MgGeTeO6 (P312), temperature: 300, carriers: electrons, doping: 19 / r²SCAN's bands with HSE06's correction to the gap (with spin-orbit coupling) / theoretical band gap with SOC 4.86 eV
Zn2GeS4 (I-4), temperature: 300, carriers: holes, doping: 19 / r²SCAN's bands with HSE06's correction to the gap (with spin-orbit coupling) / theoretical band gap with SOC 3.08 eV